Simulation summary

[PET-OMat-S (machine-learned potential)] Al3MnY [Pm-3m]: bulk modulus B = 81 GPa
[HSE] AlAg2 [Cm], neutral Ag-site vacancy (V_Ag) (site 1 of 4), 36-atom supercell: DOS near EF (about ±0.4 eV) = 0.240 states/eV per atom